Calculated properties

[rev-vdW-DF2] HgAsNI2 (space group Amm2): hole mass (harmonic mean over directions) = 0.761 m_e
[rigid-ion Morse (force field)] SnGe3O8 (space group C2/m), +1% uniaxial strain along [001], other dimensions held: energy relative to the unstrained cell = 1.240 meV/atom, uniaxial stress, positive in tension = 3.936 GPa
[BLYP+D3(BJ)] KLaO6Sn2 (space group P4/mmm, tetragonal), ε_biax = +1.5% in the (110) plane: energy relative to the unstrained cell = 5.422 meV/atom, mean in-plane stress, positive in tension = 4.043 GPa
[PET-MAD-S 1.6 (machine-learned potential)] HfS6Zr2 (space group P-3m1, trigonal): volume = 19 Å³/atom
[RPBE] NiPtSi2 (space group Pmc21, orthorhombic), -2.25% biaxial strain in (001), no Poisson relaxation: density of states at the Fermi level = 0.224 states/eV per atom
[r²SCAN+D3(BJ)] S3Se5W4 (space group P3m1, trigonal), +2% biaxial strain in (0001), no Poisson relaxation: electron effective mass = 0.40 m_e
[rigid-ion Morse (force field)] O4SiSn (space group F222, orthorhombic), -3% biaxial strain in (001), no Poisson relaxation: energy relative to the unstrained cell = 16.71 meV/atom, mean in-plane stress, positive in tension = -5.120 GPa
[PBEsol] tungsten(IV) selenide, two-dimensional crystal, with the lattice vectors of TiSe2: density of states within about 0.2 eV of the Fermi level = 0.393 states/eV per atom